- (101) surface of α-cristobalite SiO2 with 4.9 Q³ silanols/nm², band of the O-H stretch of hydrogen-bonded OH bonded to Si (one mode per cell) at the reacting site before the step Hf-O-H* + Hf(NMe2)4 → Hf-O-Hf(NMe2)3* + HNMe2 (earlier: HfCl4 binds at O-H and loses Cl as HCl, then H2O replaces the grafted group's Cl with OH, releasing HCl (three times)), 1.6 nm² per periodic cell: GGA-PBEsol (remark: such values missed their lab check in r2SCAN+rVV10) harmonic vibrational wavenumber ν̃ 3110 1/cm
- β-Si3N4(0001) with 6.0 NH2 and 6.0 NH per nm², band of the rock of CH3 bonded to Si (mixed with the antisymmetric Si-C stretch of CH3 bonded to Si; the 3rd highest in wavenumber of 3 such; one mode per cell) at the reacting site after the step N-H* + SiMe3Cl → N-SiMe2Cl* + CH4, 1.5 nm² cell: GGA-PBEsol (remark: such values missed their lab check in r2SCAN+rVV10; the product may have lower forms) harmonic vibrational wavenumber ν̃ 668 1/cm